DFT results

formula	symmetry	method	remark	result
Hg2BeTe3	Cmc21, orthorhombic	r2SCAN+rVV10	-	Debye mean of the sound speeds 1.82 km/s; highest sound speed in any direction 3.54 km/s; lowest sound speed in any direction 1.47 km/s; acoustic impedance of a polycrystal 23.4 MRayl; least lattice thermal conductivity at 300 K by Cahill's model 0.36 W/(m K)
Ti3Sn	Cmcm	r2SCAN+rVV10	-	ratio of the second-greatest to the greatest of the three principal plasma energies 0.79; share of sunlight that a flat surface absorbs 45 %; transmittance of daylight through a film 10 nm thick 25 %; plasmonic quality −ε1/ε2 at 633 nm 0.00; reflectance at 633 nm 50 %; contrast of the reflectance between polarisations at 633 nm 4 points
Ge2VO6	P42/mnm, tetragonal	r2SCAN+U	-	density 5.69 g/cm³; energy above competing phases -5 meV/atom
Sr9Sn3N2	P-3m1, trigonal	r2SCAN	without scattering by electrons or spins; metallic, and in good metals electrons carry most of the heat; the lattice part leaves out scattering by electrons, so may be too high	lattice thermal conductivity along a at 300 K by the Boltzmann equation in r2SCAN 1.23 W/(m K); lattice thermal conductivity along b at 300 K by the Boltzmann equation in r2SCAN 1.23 W/(m K); lattice thermal conductivity along c at 300 K by the Boltzmann equation in r2SCAN 1.02 W/(m K); mean lattice thermal conductivity with one isotope of each element at 300 K by the Boltzmann equation in r2SCAN 1.16 W/(m K); lattice thermal conductivity in its best direction at 300 K by the Boltzmann equation in r2SCAN 1.23 W/(m K)